Within optB86b-vdW on r2SCAN geometries, the point defect Nb(Si) in tungsten disilicide (WSi₂) in I4/mmm, #139 (remark: not checked against measurements; may not be converged with the cell's size) is found to have a solution energy of Nb relative to bulk Nb and bulk Si of 2.60 eV.
Within DD-PBE0 on r2SCAN geometries, a single interstitial Au atom in a-La₂O₃ (in charge state -1, EF = (E_VBM + E_CBM)/2, averaged over the most favourable site per cell) (remark: not checked against measurements; a learned potential made the glass; the glass settled further in some cells) is found to have an insertion energy relative to an isolated Au atom of -1.35 eV.
Within optB86b-vdW on r2SCAN geometries, the point defect Ge(N) in vanadium mononitride (VN) in P6̄m2, #187 (remark: not checked against measurements) is found to have a solution energy of Ge relative to bulk Ge and N₂ of 7.65 eV.
Within optB86b-vdW on r2SCAN geometries, the point defect Ag(Ta) in tantalum mononitride (TaN) in P6̄2m, #189 (lowest of the nonequivalent sites, elemental-reference or zero-vacancy-energy bounds for the rich limits, equilibrium with other compounds disregarded) (remark: not checked against measurements; may not be converged with the cell's size) is found to have an Ag impurity formation energy in the Ta-rich limit, referenced to bulk Ag of 4.45 eV and an Ag impurity formation energy in the N-rich limit, referenced to bulk Ag of 1.77 eV.
Within PBE0-D3(BJ) on r2SCAN+rVV10 geometries, one NH3 molecule in x = 1.75 composition of a-SiOₓ modeled by Si₄₀O₇₀ (at the minimum-energy site of one simulation cell, centre 2.49 Å from the closest atom of the guest-free glass, closest contact H···O = 2.21 Å) (remark: not checked against measurements; the glass is a bond-switching model) is found to have a solution energy (relative to the free gas, negative if bound) of -0.65 eV.
One N2 molecule in Ga₂O₃ in the amorphous state (at the minimum-energy site of one simulation cell, centre 0.77 Å from the closest atom of the guest-free glass, closest contact N···O = 2.48 Å) was studied in r2SCAN+rVV10 (remark: not checked against measurements; a learned potential made the glass; bonds of the glass change), where its solution energy (relative to the free gas, negative if bound) equals 0.87 eV and its ZPE correction to the solution energy equals 0.06 eV.
Within r²SCAN, an extra Hf atom in amorphous Ti47N33O20 (relaxed from the largest voids, mean over sites) (remark: not checked against measurements; a learned potential made the glass) is found to have an E_sol (ref. bulk Hf) of -0.62 eV.
The point defect Zr(Hf) in hafnium mononitride (HfN) in Fm3̄m, #225 was studied in r²SCAN (remark: not checked against measurements), where its solution energy of Zr relative to bulk Zr and bulk Hf equals -0.18 eV.
Within PBEsol on r2SCAN geometries, the point defect Os(C) in tantalum hemicarbide (Ta₂C) in P3̄m1, #164 (chemical potentials bounded by the elemental phases or spontaneous vacancy formation, competing compounds not considered) (remark: not checked against measurements) is found to have an Os impurity formation energy in the Ta-rich limit, referenced to bulk Os of 5.65 eV and an Os impurity formation energy in the C-rich limit, referenced to bulk Os of 7.65 eV.
One N2 molecule in Y₂O₃ in the amorphous state (at the minimum-energy site of one simulation cell, centre 1.73 Å from the closest atom of the guest-free glass, closest contact N···O = 2.33 Å) was studied in r2SCAN+rVV10 (remark: not checked against measurements; a learned potential made the glass; bonds of the glass change), where its solution energy (relative to the free gas, negative if bound) equals 0.76 eV and its ZPE correction to the solution energy equals 0.07 eV.
The point defect Bi(Ti) in titanium (Ti) in P6₃/mmc, #194 was studied in r²SCAN (remark: not checked against measurements), where its dissolution energy of Bi, referenced to bulk Bi equals -0.21 eV.
The point defect La(W) in tungsten (W) in Pm3̄n, #223 (most favorable crystallographically distinct site) was studied in PBEsol on r2SCAN geometries (remark: not checked against measurements), where its dissolution energy of La, referenced to bulk La equals 4.42 eV.
The point defect Geᵢ in Ta₄N₃ in I4/mmm, #139 (vacancy-ordered rock-salt structure) was studied in RPBE on r2SCAN geometries (remark: not checked against measurements), where its dissolution energy of Ge, referenced to bulk Ge equals 4.34 eV.
Within RPBE on rescaled r2SCAN geometries, the bound Br–vacancy pair, with the vacancy on the Ni site, in dinickel silicide (Ni₂Si) in Pnma, #62 (lowest-energy inequivalent Ni site, 9 Ni and 1 Si nearest neighbours of Br, with one Si transferred from its own sublattice to a site of Ni, vacancy formation energy included, Br delivered by HBr with evolution of H₂, removed Ni to the elemental standard) (remark: not checked against measurements) is found to have a solution energy without ZPE correction of 6.15 eV and an energy of solution corrected for zero-point vibrations using r2SCAN frequencies of 6.15 eV.
Within RPBE on r2SCAN geometries, the point defect Ge(Al) in Ta₂AlC in P6₃/mmc, #194 (remark: not checked against measurements) is found to have a solution energy of Ge relative to bulk Ge and bulk Al of 0.39 eV.
Within RPBE on r2SCAN geometries, a Mn dopant on a C site in molybdenum monocarbide in P-6m2 (rich limits set by the pure elements or spontaneous vacancies, ignoring other compounds) (remark: not checked against measurements) is found to have a Mn impurity formation energy in the Mo-rich limit, referenced to bulk Mn of 3.97 eV and a Mn impurity formation energy in the C-rich limit, referenced to bulk Mn of 4.33 eV.
One Kr atom in amorphous Ta2O5 (at one cell's lowest site, centred 2.34 Å from the nearest atom of the undisturbed glass, closest contact Kr to O 2.70 Å) was studied in r2SCAN on r2SCAN+rVV10 geometries (remark: not checked against measurements; a learned potential made the glass), where its solution energy (relative to the free gas, negative if bound) equals 1.53 eV.
a single interstitial In atom in a-Ru₈₀P₂₀ (largest interstitial voids as initial sites, relaxed, arithmetic mean over sites) was studied in RPBE on r2SCAN geometries (remark: not checked against measurements; a learned potential made the glass), where its E_sol (ref. bulk In) equals 1.38 eV.
one excess Co atom in amorphous carbon hydrogenated to 36 at.% H (in charge state -1, EF = (E_VBM + E_CBM)/2, averaged over the most favourable site per cell) was studied in PBEsol on r2SCAN geometries (remark: not checked against measurements; the glass is a bond-switching model; an electronic state is unsure; the glass settled further in some cells; this method may prefer other sites), where its E_sol (ref. bulk Co) equals 2.31 eV and its insertion energy relative to an isolated Co atom equals -3.51 eV.
Within r²SCAN, a vanadium atom occupying an Ir lattice site in iridium monosilicide (IrSi) in Pnma, #62 (chemical potentials bounded by the elemental phases or spontaneous vacancy formation, competing compounds not considered) (remark: not checked against measurements) is found to have a V impurity formation energy in the Ir-rich limit, referenced to bulk V of 0.62 eV and a V impurity formation energy in the Si-rich limit, referenced to bulk V of -0.85 eV.
Within r²SCAN, an extra P atom in amorphous ZrB2 (relaxed from the largest voids, mean over sites) (remark: not checked against measurements; a learned potential made the glass) is found to have an E_sol (ref. bulk P) of 0.03 eV.
The point defect Ru(Si) in nickel disilicide (NiSi₂) in Fm3̄m, #225 (chemical potentials bounded by the elemental phases or spontaneous vacancy formation, competing compounds not considered) was studied in r²SCAN (remark: not checked against measurements), where its Ru impurity formation energy in the Ni-rich limit, referenced to bulk Ru equals -0.51 eV and its Ru impurity formation energy in the Si-rich limit, referenced to bulk Ru equals -0.34 eV.
Within DD-PBE0 on r2SCAN geometries, a single Co interstitial in low-density amorphous SiO₂ (in charge state +2, EF = (E_VBM + E_CBM)/2, averaged over the most favourable site per cell) (remark: not checked against measurements; the glass is a bond-switching model) is found to have an insertion energy relative to an isolated Co atom of -1.66 eV.
The point defect Ag(V) in divanadium nitride (V₂N) in P3̄1m, #162 was studied in r²SCAN (remark: not checked against measurements), where its solution energy of Ag relative to bulk Ag and bulk V equals 4.37 eV.
The point defect Fᵢ in TiTaN₂ in I4₁/amd, #141 (ground-state site, F source: HF, by-product: H₂) was studied in r2SCAN+rVV10 on rescaled r2SCAN geometries (remark: not checked against measurements; the real crystal is probably full of vacancies, unlike this ideal one), where its solution energy without ZPE correction equals 3.96 eV and its energy of solution corrected for zero-point vibrations using r2SCAN frequencies equals 3.92 eV.
The point defect Gaᵢ in TiAlN₂ in I4₁/amd, #141 (atomically ordered alloy) was studied in RPBE on r2SCAN geometries (remark: not checked against measurements; a lower, disordered structure isn't counted), where its dissolution energy of Ga, referenced to bulk Ga equals 10.37 eV.
One Kr atom in amorphous GeS2 (at one cell's lowest site, centred 3.81 Å from the nearest atom of the undisturbed glass, closest contact Kr to S 3.82 Å) was studied in r2SCAN on r2SCAN+rVV10 geometries (remark: not checked against measurements; a learned potential made the glass), where its solution energy (relative to the free gas, negative if bound) equals -0.09 eV.
Within r²SCAN, interstitial F in Mo2C in Pbcn (most stable site, F next to 3 Mo and 1 C, F taken from F2 gas) (remark: not checked against measurements) is found to have a solution energy without ZPE correction of 0.30 eV and a solution energy E_sol including zero-point energy of 0.32 eV.
Within r2SCAN+rVV10 on r2SCAN geometries, a single interstitial In atom in a-CaMgSi₂O₆ (in charge state +3, EF = (E_VBM + E_CBM)/2, averaged over the most favourable site per cell) (remark: not checked against measurements; a learned potential made the glass) is found to have an E_sol (ref. bulk In) of 1.20 eV and an insertion energy relative to an isolated In atom of -1.45 eV.
Within RPBE on r2SCAN geometries, the point defect Sc(Au) in gold (Au) in Fm3̄m, #225 (remark: not checked against measurements) is found to have a dissolution energy of Sc, referenced to bulk Sc of -2.31 eV.
Within PBE0-D3(BJ) on r2SCAN+rVV10 geometries, one Xe atom in normal-density amorphous SiO₂ generated by bond switching (at the minimum-energy site of one simulation cell, centre 3.67 Å from the closest atom of the guest-free glass, closest contact Xe···O = 3.69 Å) (remark: not checked against measurements; the glass is a bond-switching model) is found to have a solution energy (relative to the free gas, negative if bound) of -0.45 eV.
The point defect Ca(Ni) in Ni₂Al₃ in P3̄m1, #164 was studied in RPBE on r2SCAN geometries (remark: not checked against measurements), where its solution energy of Ca relative to bulk Ca and bulk Ni equals 4.46 eV.